Computed values

KTl3Zn2F8 [P-3m1, No. 164]
functional: r2SCAN
energy separation between the two highest valence bands: 0.16 eV

AgAsS2 [C2/c, No. 15]
functional: r2SCAN
energy separation between the two highest valence bands: 0.12 eV

Nd2ZrSe5 [Pnma, No. 62]
functional: r2SCAN
energy separation between the two highest valence bands: 0.22 eV

C5H8N4O4 [Cc, No. 9]
functional: r2SCAN+rVV10
energy separation between the two highest valence bands: 0.03 eV

CsRb3In2Br6 [C2/m]
functional: r2SCAN+rVV10
energy separation between the two highest valence bands: 0.00 eV

CsKSn2O3 [R-3m, No. 166]
functional: r2SCAN+rVV10
energy separation between the two highest valence bands: 2.10 eV

CH8N10 [P-1, No. 2]
functional: r2SCAN+rVV10
energy separation between the two highest valence bands: 0.02 eV

(NO2)2(S3O10) [Cc]
functional: r2SCAN+rVV10
energy separation between the two highest valence bands: 0.00 eV

Cs2GeI4 [I4/mmm, No. 139]
functional: r2SCAN+rVV10
energy separation between the two highest valence bands: 1.07 eV

CuGaICl3 [P1, No. 1]
functional: r2SCAN+rVV10
energy separation between the two highest valence bands: 0.03 eV

Sm2(SeO3)3 [P-1, No. 2]
functional: r2SCAN
energy separation between the two highest valence bands: 0.01 eV

Mg4Se3S [R3m, No. 160]
functional: r2SCAN+rVV10
energy separation between the two highest valence bands: 0.00 eV

AgAlS2 [R3m, No. 160]
functional: r2SCAN
energy separation between the two highest valence bands: 0.00 eV

LiYZnP2 [P3m1]
functional: r2SCAN
energy separation between the two highest valence bands: 0.00 eV

BaC4O4 [I4/mcm, No. 140]
functional: r2SCAN
energy separation between the two highest valence bands: 0.13 eV

Fr2TlInF6 [Fm-3m, No. 225]
functional: r2SCAN
energy separation between the two highest valence bands: 1.86 eV

Rb3V5O14 [P31m, No. 157]
functional: r2SCAN
energy separation between the two highest valence bands: 0.01 eV

LiPbPaS4 [Imma, No. 74]
functional: r2SCAN+rVV10
energy separation between the two highest valence bands: 0.02 eV

Cs3SbF6 [R3]
functional: r2SCAN
energy separation between the two highest valence bands: 2.11 eV

K3Pr(PO4)2 [P21/m, No. 11]
functional: r2SCAN
energy separation between the two highest valence bands: 0.00 eV

Cs2TlGaCl6 [Fm-3m, No. 225]
functional: r2SCAN+rVV10
energy separation between the two highest valence bands: 0.93 eV

SrSnN2 [I-42d, No. 122]
functional: r2SCAN
energy separation between the two highest valence bands: 0.54 eV

Li2Nb4O11 [C2/c, No. 15]
functional: r2SCAN
energy separation between the two highest valence bands: 0.00 eV

RbIO2F2 [Pca21]
functional: r2SCAN
energy separation between the two highest valence bands: 0.00 eV

Sr2PtO4 [Cmce]
functional: r2SCAN
energy separation between the two highest valence bands: 0.35 eV

NaBaP3O9·3H2O [P-1]
functional: r2SCAN
energy separation between the two highest valence bands: 0.01 eV

Li3PaSn2S6 [C2/m]
functional: r2SCAN
energy separation between the two highest valence bands: 1.14 eV

LiBaNpO5 [C2/c]
functional: r2SCAN
energy separation between the two highest valence bands: 0.23 eV

C8F8 [I41/a, No. 88]
functional: r2SCAN+rVV10
energy separation between the two highest valence bands: 0.00 eV

HeZn6O6 [Pm-3, No. 200]
functional: r2SCAN
energy separation between the two highest valence bands: 0.00 eV

BaTm6Ge7O24 [P21/m, No. 11]
functional: r2SCAN
energy separation between the two highest valence bands: 0.00 eV

CaGeSeO6 [P-31c, No. 163]
functional: r2SCAN
energy separation between the two highest valence bands: 0.00 eV